Calculated properties

CrGaF6 (P3) was studied in vdW-DF2, where its net moment equals 0.4 μB per atom.